Calculated properties

r2SCAN gives orthorhombic Mn2CoGe(010) in Imm2, orthorhombic (slab: large) a r²SCAN adsorption energy of C of 1.80 eV.
r2SCAN gives the (110) surface of Co2ZrAl in Fm-3m a r²SCAN adsorption energy of C of 1.099 eV, a r2SCAN-calculated adsorption energy E_ads for CH3 of 0.21 eV and a ΔE(C*) − ΔE(CH3*) computed with r2SCAN of 0.89 eV.
r2SCAN gives orthorhombic MnNiSi(101) (slab: large) a r²SCAN adsorption energy of C of 2.78 eV, a r²SCAN adsorption energy of O of -0.37 eV and an E_ads(C) − E_ads(O) (r2SCAN) of 3.145 eV.
r2SCAN predicts that cubic Mn3Co4Ga(110) in Im-3m, cubic (slab: large) has a r²SCAN adsorption energy of C of 1.33 eV, a r2SCAN-calculated adsorption energy E_ads for CO of -2.30 eV and a ΔE(C*) − ΔE(CO*) computed with r2SCAN of 3.63 eV.
r2SCAN predicts that tetragonal NiPd3S4 in P42/m, tetragonal has a r²SCAN adsorption energy of C of 3.243 eV and a ΔE(C*) − ΔE(CH3*) computed with r2SCAN of 2.78 eV.
r2SCAN gives hexagonal MnCoGe(0001) in P63mc, hexagonal a r²SCAN adsorption energy of C of 2.968 eV, a r2SCAN-calculated adsorption energy E_ads for CH3 of 0.60 eV and a ΔE(C*) − ΔE(CH3*) computed with r2SCAN of 2.37 eV.
r2SCAN gives tetragonal Ni7SnP2(114) in I4/mmm, tetragonal (slab: large) a r²SCAN adsorption energy of C of 2.15 eV, a r²SCAN adsorption energy of O of -0.16 eV and an E_ads(C) − E_ads(O) (r2SCAN) of 2.31 eV.